{"formula": "O4Sn3", "sg": "P21/c", "case": "substitutional Pt on the Sn site (Pt_Sn) (6-fold site), 1 in 12", "xc": "LDA", "remark": "doubtful: it includes the strain energy of another functional's geometry", "ΔE_sub [eV]": 3.69}
{"formula": "MoTa6", "sg": "I4/mmm", "case": "substitutional vanadium on the Ta site (site 2 of 3), 1 in 30", "xc": "HSE06", "ΔE_sub [eV]": 0.11}
{"formula": "AlIn5PSb5", "sg": "P1", "case": "substitutional Cd on the In site (Cd_In) (site 2 of 5), 1 in 20", "xc": "PBEsol", "ΔE_sub [eV]": 0.30}
{"formula": "LaMg2Pt2", "sg": "I4/mmm", "case": "substitutional Au on the Pt site (Au_Pt), 1 in 10", "xc": "r2SCAN+rVV10", "ΔE_sub [eV]": 0.64}
{"formula": "Al2CaO4", "sg": "P21/m", "case": "substitutional Sn on the Al site (Sn_Al) (site 1 of 2), 1 in 8", "xc": "PET-OMat-S+D3(BJ) (machine-learned potential)", "ΔE_sub [eV]": 6.11}
{"formula": "Ga2InP3", "sg": "Pmn21", "case": "substitutional Ge on the P site (Ge_P) (next to 1 Ga and 3 In), 1 in 12", "xc": "HSE06", "remark": "doubtful: it includes the strain energy of another functional's geometry", "ΔE_sub [eV]": 1.82}
{"formula": "AgIn", "sg": "P6/mmm", "case": "substitutional Pb on the Ag site (Pb_Ag), 1 in 18", "xc": "HSE06", "ΔE_sub [eV]": 1.05}
{"formula": "fergusonite LaNbO4", "case": "substitutional Re on the Nb site (Re_Nb), 1 in 4", "xc": "vdW-DF-cx", "remark": "doubtful: it includes the strain energy of another functional's geometry", "ΔE_sub [eV]": 5.21}
{"formula": "GeS5Sc5", "sg": "C2/m", "case": "substitutional N on the S site (N_S) (site 2 of 3), 1 in 20", "xc": "SevenNet-0 (machine-learned potential)", "ΔE_sub [eV]": 0.75}
{"formula": "GaGeMn", "sg": "P4/nmm", "case": "substitutional Al on the Ga site (Al_Ga), 1 in 8", "xc": "PBEsol", "ΔE_sub [eV]": -0.23}
{"formula": "Mn2Sb2Sr", "sg": "P-3m1", "case": "substitutional Si on the Sb site (Si_Sb), 1 in 12", "xc": "MACE-MPA-0 (machine-learned potential)", "ΔE_sub [eV]": 0.76}
{"formula": "CoMoNi2Si5", "sg": "I-4m2", "case": "substitutional Re on the Mo site (Re_Mo), 1 in 5", "xc": "PET-OMAD-S (machine-learned potential)", "ΔE_sub [eV]": 0.55}
{"formula": "AsGa4P3", "sg": "R3m", "case": "substitutional Si on the Ga site (Si_Ga) (site 6 of 8), 1 in 24", "xc": "PBEsol", "ΔE_sub [eV]": 1.33}
{"formula": "Ir2NbTiY", "sg": "I-4m2", "case": "substitutional Au on the Ir site (Au_Ir), 1 in 10", "xc": "PET-OMat-S (machine-learned potential)", "ΔE_sub [eV]": 1.45}
{"formula": "GeSi4Sn", "sg": "P-3m1", "case": "substitutional In on the Sn site (In_Sn), 1 in 6", "xc": "HSE06", "ΔE_sub [eV]": 0.28}
{"formula": "Co6IrNi5", "sg": "Cmmm", "case": "substitutional Pd on the Co site (Pd_Co) (next to 4 Co, 2 Ir and 6 Ni), 1 in 18", "xc": "PET-OMat-S (machine-learned potential)", "ΔE_sub [eV]": 0.25}
{"formula": "Al3N7Sc4", "sg": "Cm", "case": "substitutional C on the N site (C_N) (site 4 of 7), 1 in 21", "xc": "MACE-MPA-0 (machine-learned potential)", "ΔE_sub [eV]": 3.39}
{"formula": "BBa2GePt6", "sg": "R-3m", "case": "substitutional S on the B site (S_B), 1 in 4", "xc": "PBEsol", "ΔE_sub [eV]": 0.37}
{"formula": "Cu5Ga7Sc", "sg": "Cm", "case": "substitutional Zn on the Ga site (Zn_Ga) (next to 4 Cu, 9 Ga and 1 Sc), 1 in 14", "xc": "SG4", "remark": "doubtful: it includes the strain energy of another functional's geometry", "ΔE_sub [eV]": 0.04}
{"formula": "Cs2AgAuTe2", "sg": "P-6m2", "case": "Ba substituting for Cs, 1 in 8", "xc": "LDA", "remark": "doubtful: it includes the strain energy of another functional's geometry", "ΔE_sub [eV]": -0.24}
{"formula": "stannite Cu2HgSnSe4", "sg": "I-42m", "case": "Pd substituting for Sn, 1 in 5", "xc": "mBEEF", "remark": "doubtful: it includes the strain energy of another functional's geometry", "ΔE_sub [eV]": 1.21}
{"formula": "PtPdGe4", "sg": "R-3m", "case": "Au substituting for Pt, 1 in 4", "xc": "PET-MAD-S 1.6 (machine-learned potential)", "ΔE_sub [eV]": 1.47}
{"formula": "Hf5Si3", "sg": "P-31m", "case": "substitutional Sr on the Hf site (Sr_Hf) (15-fold site), 1 in 30", "xc": "MACE-MPA-0 (machine-learned potential)", "ΔE_sub [eV]": 2.58}
{"formula": "monoclinic Y2O3", "sg": "C2/m", "case": "Pb substituting for Y (site 2 of 3), 1 in 12", "xc": "mBEEF", "remark": "doubtful: it includes the strain energy of another functional's geometry", "ΔE_sub [eV]": 7.95}